Calculated properties

Q: What does PBEsol ΔSCF on HSE06 geometries give for a Zr atom (bonded to 1 H at 1.94 Å and 6 O at 2.13 to 2.67 Å; bonded to the added H; 5.5 Å into the amorphous Hf0.5Zr0.5O2 from the interface) at interstitial H (charge -2; spin moment 1 μB; 4.5 Å into the amorphous Hf0.5Zr0.5O2 from the interface) in a stack of a-Hf$_{0.5}$Zr$_{0.5}$O$_{2}$ on a-SiO$_{2}$ (remark: atoms' shifts narrowly missed their lab check; one small model of the interface; includes a wider rearrangement of the stack)?
A: The initial-state part of the Zr 3d shift (relative to the same atom without the defect) is -0.68 eV and the final-state (screening) part of the Zr 3d shift (relative to the same atom without the defect) is -0.65 eV.